MgAl2Zr7N11 (Cm) | r²SCAN | width of the hyperbolic range of photon energy: 0.18 eV | chroma C*: 23 | lightness L*: 43 | redness a*: 8 | yellowness b*: -21 | least plasma energy over polarisations: 0.08 eV
Li3Mg3Pd3Si2P (Imm2) | r²SCAN | width of the hyperbolic range of photon energy: 0.00 eV | chroma C*: 13 | lightness L*: 59 | redness a*: 0.00 | yellowness b*: -13 | least plasma energy over polarisations: 3.78 eV
intermetallic BaAl₃ (No. 194) | r²SCAN | width of the hyperbolic range of photon energy: 0.10 eV | chroma C*: 1 | lightness L*: 79 | redness a*: 1 | yellowness b*: 0.0 | least plasma energy over polarisations: 2.24 eV
silver aluminum oxide (Ag₂AlO₂) (No. 164) | r²SCAN | width of the hyperbolic range of photon energy: 0.57 eV | chroma C*: 21 | lightness L*: 64 | redness a*: 3 | yellowness b*: 20 | least plasma energy over polarisations: 0.82 eV
indium selenide (In₄Se) (No. 87) | r²SCAN+rVV10 | width of the hyperbolic range of photon energy: 0.00 eV | chroma C*: 2 | lightness L*: 87 | redness a*: -1 | yellowness b*: -1 | least plasma energy over polarisations: 5.88 eV
intermetallic Fe₂Pd₃ (No. 63) | r²SCAN | width of the hyperbolic range of photon energy: 0.00 eV | chroma C*: 2 | lightness L*: 80 | redness a*: 0.00 | yellowness b*: -2 | least plasma energy over polarisations: 5.33 eV
intermetallic La₄Tl₃ (No. 139) | r²SCAN | width of the hyperbolic range of photon energy: 0.00 eV | chroma C*: 5 | lightness L*: 82 | redness a*: 1 | yellowness b*: 5 | least plasma energy over polarisations: 1.91 eV
TiRuGe (P-62m) | r²SCAN | width of the hyperbolic range of photon energy: 0.00 eV | chroma C*: 3 | lightness L*: 81 | redness a*: -3 | yellowness b*: 1 | least plasma energy over polarisations: 2.09 eV
iron aluminum silicide (Fe₂Al₃Si) (No. 227) | r²SCAN | width of the hyperbolic range of photon energy: 0.00 eV | chroma C*: 6 | lightness L*: 74 | redness a*: 5 | yellowness b*: 2 | least plasma energy over polarisations: 1.10 eV
intermetallic Sm₁₁Rh₄Hg₉ (No. 65) | r²SCAN | width of the hyperbolic range of photon energy: 0.00 eV | chroma C*: 2 | lightness L*: 77 | redness a*: 0.00 | yellowness b*: 2 | least plasma energy over polarisations: 1.80 eV
tantalum diselenide (TaSe₂) (No. 12) | r²SCAN | width of the hyperbolic range of photon energy: 0.06 eV | chroma C*: 19 | lightness L*: 71 | redness a*: -5 | yellowness b*: 18 | least plasma energy over polarisations: 1.44 eV
PrNdTe2 (R-3m) | r²SCAN+rVV10 | width of the hyperbolic range of photon energy: 0.00 eV | chroma C*: 27 | lightness L*: 49 | redness a*: 25 | yellowness b*: 10 | least plasma energy over polarisations: 5.67 eV
rock-salt SnAs (Fm-3m) | r²SCAN+rVV10 | width of the hyperbolic range of photon energy: 0.00 eV | chroma C*: 1 | lightness L*: 90 | redness a*: -1 | yellowness b*: 0.0 | least plasma energy over polarisations: 8.88 eV
intermetallic Ca₄LaIr (No. 87) | r²SCAN | width of the hyperbolic range of photon energy: 0.00 eV | chroma C*: 11 | lightness L*: 81 | redness a*: 0.00 | yellowness b*: 11 | least plasma energy over polarisations: 2.66 eV
intermetallic Pd₂CuZn₂Ga (No. 26) | r²SCAN | width of the hyperbolic range of photon energy: 0.00 eV | chroma C*: 22 | lightness L*: 82 | redness a*: 11 | yellowness b*: 20 | least plasma energy over polarisations: 6.67 eV
CuGeAsSe (No. 160) | r²SCAN | width of the hyperbolic range of photon energy: 0.00 eV | chroma C*: 4 | lightness L*: 65 | redness a*: -2 | yellowness b*: -4 | least plasma energy over polarisations: 1.28 eV
Sc₃SbTe₂ (No. 71) | r²SCAN+rVV10 | width of the hyperbolic range of photon energy: 0.00 eV | chroma C*: 5 | lightness L*: 61 | redness a*: 1 | yellowness b*: -5 | least plasma energy over polarisations: 3.78 eV
ScHf2Ta3C6 (C2/m) | r²SCAN | width of the hyperbolic range of photon energy: 0.00 eV | chroma C*: 8 | lightness L*: 64 | redness a*: -4 | yellowness b*: -7 | least plasma energy over polarisations: 5.63 eV
ThCr2Si2-type LaNi₂As₂ | r²SCAN | width of the hyperbolic range of photon energy: 0.00 eV | chroma C*: 8 | lightness L*: 71 | redness a*: 8 | yellowness b*: -2 | least plasma energy over polarisations: 4.03 eV
lanthanum aluminum iodide (La₂AlI₂) (No. 164) | r²SCAN | width of the hyperbolic range of photon energy: 0.09 eV | chroma C*: 10 | lightness L*: 54 | redness a*: -4 | yellowness b*: 9 | least plasma energy over polarisations: 0.26 eV
mercury hafnium telluride (HgHf₃Te₆) (No. 160) | r²SCAN+rVV10 | width of the hyperbolic range of photon energy: 0.00 eV | chroma C*: 26 | lightness L*: 70 | redness a*: 4 | yellowness b*: 26 | share of sunlight that a flat surface absorbs: 58 %
Fe6SiB2 (Immm) | r²SCAN | width of the hyperbolic range of photon energy: 0.00 eV | chroma C*: 2 | lightness L*: 79 | redness a*: 1 | yellowness b*: 2 | least plasma energy over polarisations: 3.13 eV
LiIr2Al4 (R-3m) | r²SCAN | width of the hyperbolic range of photon energy: 0.00 eV | chroma C*: 16 | lightness L*: 80 | redness a*: 9 | yellowness b*: 13 | least plasma energy over polarisations: 3.54 eV
intermetallic Li₄Au₂InSn (No. 123) | r²SCAN | width of the hyperbolic range of photon energy: 0.00 eV | chroma C*: 2 | lightness L*: 91 | redness a*: -2 | yellowness b*: -1 | least plasma energy over polarisations: 7.90 eV